compound; symmetry; system; method; calculated energy gap [eV]
Pd3Na2O4; Immm; -; DD-r2SCANH with spin-orbit coupling; 1.8
Ga2SiSe; I-42d; -; hybrid DFT (HSE06); 1.8
Al31Si; Pm-3m; no spin; DFT (r2SCAN); 0.0
Ni4Co3Zr2; Fmmm; -; DFT (r2SCAN); 0.0